Simulation summary

Compound  Symmetry  System  Method  Remark  Result
F (fluorine)  Fmmm  at 4 GPa  r²SCAN+D3(BJ)  doubtful  m<sub>h</sub>* (harmonic average over directions) 2.256 m0
BaPd<sub>2</sub>S<sub>4</sub> (barium palladium sulfide)  P2<sub>1</sub>/m  +0.8% biaxial strain parallel to (001)  PBEsol  -  m<sub>h</sub>* (harmonic average over directions) 1.150 m0; strain energy per atom 0.554 meV/atom; avg. in-plane stress (+ = tension) 0.561 GPa
ZnHgSi<sub>2</sub>P<sub>4</sub>  I-4  -  LDA  -  m<sub>h</sub>* (harmonic average over directions) 0.269 m0
GaAl2As3  P3m1  +3.6% biaxial strain in the (0001) plane  PBEsol  -  m<sub>h</sub>* (harmonic average over directions) 0.138 m0; avg. in-plane stress (+ = tension) 5.010 GPa